ilmenite-type zinc metatitanate
functional: r2SCAN+U
incompressibility: 194 GPa

Bi2Ga4S9 [P2_1/m, monoclinic]
functional: r2SCAN+rVV10
incompressibility: 40 GPa

Hf4ZrC5 [I4/m], dilute Sb solute
functional: r²SCAN
enthalpy of solution of Sb: 4.48 eV
solution enthalpy ΔH_sol of Sb at the solid solubility limit: 4.64 eV
Sb solute misfit volume ΔV: 21.6 Å3

ZnMnF6 [R-3]
functional: r2SCAN+U
incompressibility: 36 GPa

LaIr4B4 [P42/n], (001) surface
functional: the study of adsorption in HSE06+D4 (starting from r2SCAN's structures)
energy of adsorption of sulfur from D4-corrected HSE06: -2.88 eV

HfVAs [I4/mmm, tetragonal], (114)-oriented surface
functional: r²SCAN
WF: 3.85 eV

Zr2TiO6 [P21/c]
functional: DD-RSH-CAM with spin-orbit coupling
calculated band gap: 5.81 eV

In2Te2Se [Cc]
functional: r2SCAN+rVV10
volume per atom: 33.5 Å³ per atom